Simulation summary

Task: estimate the r²SCAN+rVV10 result for YSc5Sb6 (C2/m).
Answer: shear modulus 41.2 GPa, E-modulus 104 GPa, Poisson's coefficient ν 0.26, ρ 5.58 g/cm3, B 70.9 GPa and universal anisotropic index 1.1

Task: estimate the r2SCAN result for ZrNbCu2Si4 (P4mm).
Answer: average imaginary part of the interband relative permittivity (800–2500 nm) 28

Task: estimate the r2SCAN result for Ag3Ga5 (Imm2).
Answer: shortest Ag–Ga distance 2.74 Å and first-neighbor distance r(Ga–Ga) 2.74 Å

Q: What does r2SCAN give for Nb2RuPd (P4/mmm)?
A: The average net Bader charge per Nb atom is 0.98 e, the average net Bader charge per Ru atom is -1.06 e and the average net Bader charge per Pd atom is -0.90 e.

Q: What does r2SCAN give for Th2CmO6 (P-3m1)?
A: The ratio of absorption cross-section to particle volume for a small sphere suspended in water at wavelengths of 400 to 700 nm is 4.8 μm²/μm³ and the ratio of absorption cross-section to particle volume for a small sphere suspended in water at wavelengths of 700 to 1350 nm is 2.6 μm²/μm³.

Task: estimate the r2SCAN result for Ce6Mg23Si (Fm-3m).
Answer: elastic tensor component C11 60.4 GPa, elastic tensor component C12 28.1 GPa and elastic tensor component C44 30.5 GPa

Q: What does r²SCAN+U give for LaCu3Ti4O12 (Im-3)?
A: The free-carrier plasma energy without interband screening is 1.41 eV, the energy of the lowest-lying plasmon is 0.54 eV, the threshold photon energy ħω_ib for interband absorption is 0.82 eV, the width of the transparency window above the plasmon is 0.28 eV, the solar absorptivity of the opaque material is 81 % and the T_lum (film thickness 10 nm) is 84 %.

Q: What does HSE06 give for Fr2CrI4 (I4/mmm)?
A: The calculated E_gap is 0.0 eV.

Q: What does r²SCAN+rVV10 shifted to the HSE06 gap give for B2P2N2Br4Cl6 (Cmce)?
A: The direct optical absorption onset E_onset at 1 μm⁻¹ is 4.54 eV, the calculated excess of the optical onset over the energy gap is 0.09 eV, the direct optical absorption onset E_onset at 10 μm⁻¹ is 4.74 eV, the direct-transition absorption coefficient α(589 nm) is 0.00 per μm and the limiting efficiency of a 0.5-micrometre-thick solar cell based on the direct absorption spectrum is 0.0 %.

Q: What does r²SCAN+rVV10 give for C4H4BrCsN2O3 (P2_1/c)?
A: The electron effective mass me* along the b direction is 4.2 m_e and the electron effective mass along the c axis is 25 m_e.

Task: estimate the r2SCAN result for Gd6OsO12 (R-3).
Answer: Os local moment 0.91 Bohr magnetons

Q: What does r2SCAN give for CaGdO(BO3) (Pnma)?
A: The calculated minimum direct band gap is 4.65 eV.

Task: estimate the r2SCAN result for SrAg2RhF8 (P2/m) (remark: metallic, and in good metals electrons carry most of the heat).
Answer: K/μ 2.80, longitudinal acoustic velocity 3.90 km s⁻¹, shear sound velocity 1.92 km s⁻¹, average sound velocity 2.15 km s⁻¹, characteristic Debye temperature Θ 265 K and κL,min 0.73 W/m-K

Q: What does r2SCAN give for W3Al2GeSi3 (C2)?
A: The average Bader volume per W atom is 18.7 Å3, the average Bader volume per Al atom is 5.5 Å3, the average Bader volume per Ge atom is 14.2 Å3 and the average Bader volume per Si atom is 15.3 Å3.

Q: What does r2SCAN give for LaInSn6 (P4/mmm)?
A: The Re εr at 633 nm wavelength is -21 and the absorptive part ε2 of the complex permittivity for 633 nm light is 27.

Q: What does r2SCAN give for FeNi2Ir (I-4m2)?
A: The highest spin moment in any atom-centred sphere is 3.12 Bohr magnetons.